First-principles data

Ca₂VO₃ (space group Immm, No. 71), neutral vanadium-site vacancy, supercell size: 36 atoms by vdW-DF2 -> net spin magnetization integrated over the cell 1.001 Bohr magnetons, highest spin magnetic moment among all atomic sites 2.407 Bohr magnetons
TiSnPtS₆ (space group Cm, No. 8), freestanding sheet, 1L by hybrid DFT (HSE06) (remark: doubtful: it includes the strain energy of another functional's geometry) -> E_f -0.76 eV atom⁻¹
AgAl8 (space group I4/mmm), (001) surface, 8.0 Å film by DFT (PBEsol) -> mean density of states in a window of roughly ±0.2 eV centred on E_F 0.455 states/eV per atom
HfTiV2O8 (space group Cmmm), (010) surface, 9.9 Å film by DFT (r2SCAN) -> magnetic moment 0.17 μB/atom
Sn₅BiSe₆ (space group C2/m, No. 12), Al dopant on a Sn site (site 3 of 3), site fraction 1/20 by DFT (r2SCAN) (remark: doubtful: the cells may differ in a second way, such as a distortion that only some of them made, so their differences needn't come from the stated change) -> substitution energy E_sub -0.41 eV
BaTiRhP2 (space group I-4m2), neutral Ti vacancy, 25-atom cell by DFT (r2SCAN) -> mean density of states in a window of roughly ±0.4 eV centred on E_F 0.544 states/eV per atom
Zn₃Cd₃Sn₅GeAs₁₂ (space group P1, No. 1) by DFT (r2SCAN) -> avg. distance from Sn to its 4 NNs 2.620 Å
MgFe₆P₄ (space group P6̄m2, No. 187), As dopant on a P site (6-fold site), site fraction 1/12 by PBEsol+DMFT -> largest lasting magnetic moment of any d shell in the paramagnetic regime 0.501 Bohr magnetons, largest unscreened (instantaneous) d-shell local moment 1.759 Bohr magnetons
GaAl₃As₃Sb (space group Amm2, No. 38) by DFT-LDA -> calculated energy gap between occupied and unoccupied states 0.024 eV
Ba₂SeTe(010) slab (space group Pmmn, No. 59), film 16.9 angstroms in thickness by hybrid DFT (HSE06) -> ionization potential (IP) 4.65 eV
ScTi₄In₅(110) slab (space group P4/mmm, No. 123), film 8.5 angstroms in thickness by DFT (PBEsol) (remark: doubtful) -> magnetic moment 0.14 μB/atom
Mg₄GaSn(101) slab (space group P4/mmm, No. 123), film 7.6 angstroms in thickness by DFT (r2SCAN) -> mean density of states in a window of roughly ±0.2 eV centred on E_F 0.533 states/eV per atom